Formula  Symmetry  Case  Functional  Remark  Result
ScAl  Pm-3m  Cl trapped at a vacancy of Sc, Cl next to 1 Al and 4 Sc, one Al atom moved from its own site to a site of Sc  DFT (r2SCAN)  -  Cl vibrational energy ħω (lowest of three modes, frozen host lattice) 22 meV; Cl LVM energy (middle of 3 modes, fixed host) 35 meV; highest Cl vibrational frequency ħω in the rigid-lattice approximation 38 meV
Ru2Al3  I4/mmm  Cl migration by the interstitial mechanism, at the highest saddle for diffusion in three dimensions, Cl next to 4 Al and 2 Ru  DFT (r2SCAN)  -  lower vibrational energy ħω of Cl perpendicular to the migration path (host atoms fixed) 48 meV; higher vibrational energy ħω of Cl perpendicular to the migration path (host atoms fixed) 64 meV
CoAl  Pm-3m  bound Cl–vacancy pair, with the vacancy on the Co site,, Cl with 8 Al and 5 Co neighbors  DFT (r2SCAN)  run without spin, though r2SCAN would give the crystal moments  Cl vibrational energy ħω (lowest of three modes, frozen host lattice) 21 meV; Cl LVM energy (middle of 3 modes, fixed host) 23 meV; highest Cl vibrational frequency ħω in the rigid-lattice approximation 23 meV
W  Im-3m  interstitial Cl (Cl_i) diffusion, at the highest-energy saddle point for 3D diffusion, Cl coordinated by 5 W  DFT (r2SCAN)  -  lower vibrational energy ħω of Cl perpendicular to the migration path (host atoms fixed) 62 meV; higher vibrational energy ħω of Cl perpendicular to the migration path (host atoms fixed) 73 meV